Calculated properties

With revPBE, we obtain for Cd3Pt3SbSn (space group Pmm2, No. 25) a density of states within about 0.2 eV of the Fermi level of 0.313 states/eV per atom.
Calculations on PbTi2SnS6 (space group P4/mmm) with LDA yield a density of states within about 0.2 eV of the Fermi level of 0.321 states/eV per atom.
With r²SCAN, we obtain for Au3Pd3Sn2 (space group Pmm2, No. 25) ((001) biaxial strain, ε = -1.6%) a density of states within about 0.2 eV of the Fermi level of 0.387 states/eV per atom, an energy relative to the unstrained cell of 2.893 meV/atom and a mean in-plane stress, positive in tension of -1.352 GPa.
Calculations on TaZr3C2Ge2 (space group Cmm2) with TPSS yield a density of states within about 0.2 eV of the Fermi level of 0.512 states/eV per atom.